Calculated properties

[RPBE//rev-vdW-DF2] MoCl4* on CO-precovered Mo(110), 10.7 CO nm⁻², 1.12 nm² surface supercell (remark: the same calculation in rev-vdW-DF2 missed its lab check on clean surfaces; it may split as it lands; a ligand has nearly left the adsorbed molecule; an adsorbed state may be short-lived; it binds differently on the clean surface): coverage-induced change in adsorption energy from the clean surface (positive if weaker) = 4.75 eV
[optB88-vdW//rev-vdW-DF2] atomic I adsorbed on Co/Si-terminated CoSi(100) precovered with 2.6 acac per nm², 1.56 nm² cell, acac: acetylacetonate (remark: the same calculation in rev-vdW-DF2 missed its lab check on clean surfaces; the layer rearranges into a higher form than its reference, and a lower one may exist; the clean surface's cell may differ in width): coverage-induced change in adsorption energy from the clean surface (positive if weaker) = 0.29 eV
[rev-vdW-DF2] CH3CH(CH2)CH3-precovered (1.9 nm⁻²), Al-terminated RuAl(100) with adsorbed RuCl2(CO)3, 1.07 nm² surface supercell (remark: this method missed its lab check on clean surfaces; it may split as it lands; an adsorbed state may be short-lived): coverage-induced change in adsorption energy from the clean surface (positive if weaker) = 0.06 eV
[rev-vdW-DF2] H2O on Ru(10-15) with 1.2 dmpd nm⁻² preadsorbed, 1.69 nm² cell, dmpd: 2,4-dimethylpentadienyl (remark: this method missed its lab check on clean surfaces; the clean surface's cell may differ in width): coverage-induced change in adsorption energy from the clean surface (positive if weaker) = 0.03 eV
[rev-vdW-DF2] SiH2I2 adsorbed on Si-terminated NbSi2(10-12) precovered with 6.5 Br per nm², 1.53 nm² surface supercell (remark: this method missed its lab check on clean surfaces; the surface itself rearranges; an adsorbate has partly split; an adsorbed state may be short-lived; it may split as it lands; it binds differently on the clean surface): coverage-induced change in adsorption energy from the clean surface (positive if weaker) = 1.11 eV
[optB88-vdW//rev-vdW-DF2] O-precovered Rh(111) (10.2 O per nm²) with adsorbed RhCl(PF3)2, 1.57 nm² surface supercell (remark: the same calculation in rev-vdW-DF2 missed its lab check on clean surfaces; it may split as it lands): coverage-induced change in adsorption energy from the clean surface (positive if weaker) = 0.98 eV
[rev-vdW-DF2] SiCl4 on nickel-terminated δ-Ni2Si(100) (axes b < a < c) with a pre-existing CH2CHCH2 coverage of 2.9 per nm², 1.05 nm² surface supercell (remark: this method missed its lab check on clean surfaces; it binds differently on the clean surface): coverage-induced change in adsorption energy from the clean surface (positive if weaker) = 0.46 eV
[rev-vdW-DF2] SiH3Cl adsorbed on Si-terminated C54-TiSi2(111) precovered with 10.3 CH3 per nm², 1.36 nm² cell (remark: this method missed its lab check on clean surfaces; the surface itself rearranges; the layer rearranges into a lower form than its reference; a pose with a barely broken bond is lower; an adsorbed state may be short-lived; the layer has a lower arrangement that the search missed; may include a further rebuilding of the surface): coverage-induced change in adsorption energy from the clean surface (positive if weaker) = 0.00 eV
[RPBE//rev-vdW-DF2] SiH3Cl adsorbed on Si-terminated TaSi2(10-12) precovered with 6.5 I per nm², 1.53 nm² surface supercell (remark: the same calculation in rev-vdW-DF2 missed its lab check on clean surfaces; the surface itself rearranges; an adsorbed state may be short-lived; it may split as it lands; it binds differently on the clean surface): coverage-induced change in adsorption energy from the clean surface (positive if weaker) = 0.30 eV
[r²SCAN+rVV10//rev-vdW-DF2] atomic H adsorbed on Al-terminated θ-CuAl2(001) precovered with 13.7 H per nm², 1.83 nm² surface supercell (remark: the same calculation in rev-vdW-DF2 missed its lab check on clean surfaces; the surface itself rearranges; may include a further rebuilding of the surface; the clean surface's cell may differ in width): coverage-induced change in adsorption energy from the clean surface (positive if weaker) = -0.07 eV
[optB88-vdW//rev-vdW-DF2] atomic Al adsorbed on Al/Sc-terminated Al3Sc(111) precovered with 15.3 Al per nm², 2.03 nm² surface supercell (remark: the same calculation in rev-vdW-DF2 missed its lab check on clean surfaces; an adsorbed state may be short-lived; the clean surface's cell may differ in width): coverage-induced change in adsorption energy from the clean surface (positive if weaker) = 0.32 eV
[rev-vdW-DF2] atomic H adsorbed on Ni/Si-terminated NiSi(111) precovered with 1.9 Me-amd per nm², 1.54 nm² cell, Me-amd: N,N'-dimethylacetamidinate (remark: this method missed its lab check on clean surfaces; the search may have missed a lower arrangement of the layer; the clean surface's cell may differ in width): coverage-induced change in adsorption energy from the clean surface (positive if weaker) = 0.06 eV
[r²SCAN+rVV10//rev-vdW-DF2] NH2NH on Ir(211) in the presence of preadsorbed acac (1.6 ligands/nm²), 1.82 nm² cell, acac: acetylacetonate (remark: the same calculation in rev-vdW-DF2 missed its lab check on clean surfaces; the layer rearranges into a higher form than its reference, and a lower one may exist; the layer has a lower arrangement that the search missed; the search may have missed a lower arrangement of the layer; the clean surface's cell may differ in width): coverage-induced change in adsorption energy from the clean surface (positive if weaker) = 0.27 eV
[r²SCAN+rVV10//rev-vdW-DF2] SiH3N(CH3)2 on Si-terminated tetragonal WSi2(112) with 4.0 N(CH3)2 nm⁻² preadsorbed, 1.24 nm² surface supercell (remark: the same calculation in rev-vdW-DF2 missed its lab check on clean surfaces; it binds differently on the clean surface): coverage-induced change in adsorption energy from the clean surface (positive if weaker) = 1.02 eV
[RPBE//rev-vdW-DF2] TiBr4 adsorbed on Al-terminated γ-TiAl(110) precovered with 3.7 CH3CH(CH2)CH3 per nm², 1.37 nm² surface supercell (remark: the same calculation in rev-vdW-DF2 missed its lab check on clean surfaces; the surface itself rearranges; may include the slab's own magnetism; the program warned about an electronic state; an adsorbed state may be short-lived; may include a further rebuilding of the surface; it binds differently on the clean surface): coverage-induced change in adsorption energy from the clean surface (positive if weaker) = 1.32 eV
[optB88-vdW//rev-vdW-DF2] RhCl(CO)2 adsorbed on Si-terminated MnP-type RhSi(011) (axes b < a < c) precovered with 3.8 N(CH3)2 per nm², 1.58 nm² surface supercell (remark: the same calculation in rev-vdW-DF2 missed its lab check on clean surfaces; it may split as it lands): coverage-induced change in adsorption energy from the clean surface (positive if weaker) = 0.11 eV